Calculated properties

Rb3LiMn2Cl9 in P-3m1 by r²SCAN+U+rVV10 -> Mn–Cl nearest-neighbor distance 2.40 Å, Li–Cl nearest-neighbor distance 2.52 Å, Rb–Cl nearest-neighbor distance 3.47 Å
RbMnTiCl6 in C2/c by r²SCAN+U+rVV10 -> energy separation between the spin-up and spin-down valence band maxima 1.92 eV, spin splitting between the conduction band edges 0.66 eV